Computed values

compound  space group  case  functional  remark  result
MnCd3O4  No. 47  -  DFT-HSE06  not the ground state; without LO-TO splitting  highest Γ-point phonon frequency 470 cm^-1
Sc4Pd3PtBi4  No. 215  -  PET-OMat-S (machine-learned potential)  without LO-TO splitting  highest Γ-point phonon frequency 216 cm^-1
PbN3Cl  No. 11  uniaxial strain ∥ [001]: +2.4%  DFT-PBEsol  -  lowest ω_opt(Γ) (< 0 if imaginary) 33.01 cm^-1; average high-frequency dielectric constant 5.445; direction-averaged n(0) 2.333
MgHf2In  No. 12  -  DFT (LDA)  -  electronic density of states near the Fermi level (within about 0.4 eV) 0.844 states/eV per atom
CdMgSSe  No. 115  -  TASK  -  calculated band gap Eg 3.39 eV
FeGa  Pm-3m  -  DFT-PBEsol  -  C12 167.5 GPa; C44 137.3 GPa; largest on-site spin moment 0.714 μ_B; Poisson's ratio from the Hill-averaged bulk and shear moduli 0.302; polycrystalline longitudinal sound velocity 5.995 km s⁻¹; S-wave velocity of the polycrystalline material 3.191 km s⁻¹
AgCr4NiSe8  No. 216  -  DFT-PBEsol  doubtful  electronic density of states near the Fermi level (within about 0.4 eV) 0.455 states/eV per atom; spin polarization near the Fermi level 59.11 %; largest on-site spin moment 2.678 μ_B
Zn2Hg4STe5  No. 156  -  DFT-PBEsol  -  bulk modulus 46 GPa
BaZnOSe  No. 156  -  HISS+SOC  -  volume 22.8 Å3/atom
ordered In0.25Ga0.75As  No. 25  -1% (010) biaxial strain  GFN1-xTB (tight binding)  -  elastic strain energy 1.570 meV atom⁻¹; mean in-plane normal stress in the tension-positive convention -1.044 GPa
BiSeO  No. 139  uniaxial strain ∥ [001]: +1%  PET-OMat-S (machine-learned potential)  -  elastic strain energy 0.596 meV atom⁻¹; uniaxial normal stress (compression negative) 0.889 GPa
Cd2SO  No. 8  -  vdW-DF-cx  doubtful: it includes the strain energy of another functional's geometry  mixing enthalpy with respect to P63mc CdS and P63mc CdO 53.24 meV atom⁻¹
Ba6ZrSe2S6  No. 225  -  DFT-PBEsol  -  bulk modulus 43 GPa
Ti2Ru3Sb2  No. 160  -  DFT-PBEsol  -  E_form -0.57 eV per atom
IrSi2  Fm-3m  -  DFT (LDA)  -  E_form -0.56 eV per atom
CaCuMgSi2  I-4m2  -  DFT-PBEsol  without LO-TO splitting  highest Γ-point phonon frequency 443 cm^-1